First-principles data

* BiSb3S6 (space group Pmc21): DFT-HSE06 calculated minimum vertical gap between the valence and conduction bands 1.77 eV, calculated fundamental gap including spin–orbit effects 1.48 eV
* ammonium tetrafluorogallate (NH4GaF4) (space group I4/mcm): DFT-HSE06 calculated minimum vertical gap between the valence and conduction bands 7.80 eV
* Ni2GeO4 (space group Fd-3m): DFT-HSE06 calculated minimum vertical gap between the valence and conduction bands 3.94 eV, mass density 6.06 g/cm^3, signed distance to the hull of all other phases (positive above) -50 meV/atom
* β-zirconium nitride iodide: DFT-HSE06 calculated minimum vertical gap between the valence and conduction bands 2.74 eV